Compound & System & Theory & Remark & Result \\
\hline
non-crystalline In$_2$O$_3$ & In atom (bonded to 5 O at 2.07 to 2.38 Å), pristine, quenched model 5 & HSE06 on r2SCAN geometries & such values missed their lab check, which had only other elements; a learned potential made the glass & ¹¹⁵In quadrupolar coupling constant C_Q 301 MHz \\
reaction Co(tmeda)Cl2* → Co(CH3N(CH2)CH2CH2N(CH3)CH3)Cl2* + H* on Si-terminated CoSi2(111) precovered with 8.1 Cl per nm² & 1.49 nm² cell, tmeda: tetramethylethylenediamine & harmonic transition-state theory on rev-vdW-DF2 & this method missed its lab check on clean surfaces' barriers; the barrier may be far too high, as the path may not begin at the reactant's lowest pose; the surface itself rearranges; may be too fast, as any rise to the separated fragments isn't counted & base-10 logarithm of the reaction probability per incident gas molecule at 300 °C, if not blocked by the layer -19.1 \\